First-principles data

Crystal & Space group & System & Functional & Result \\
\hline
monoclinic HfSnS2Se2 & Pm & - & PBE+D3(BJ) & lattice parameter along the a axis 5.944 Å; b 3.695 Å; cell length c 6.506 Å; ρ_calc 6.037 g/cm³; average nearest-neighbor distance ⟨dNN⟩ 2.589 Å; conventional-cell β 91.42 deg \\
VNbS4 & P21/c & - & HSE06+D3(BJ) & calculated bandgap energy 0.0 eV \\
hexagonal Na2SeO & P-6m2 & at 5 GPa & DFT-PBE & atomic volume 17 Å³/atom \\
Ag5Cl3Br2 & Immm & - & HSE06@PBE & calculated bandgap energy 2.1 eV \\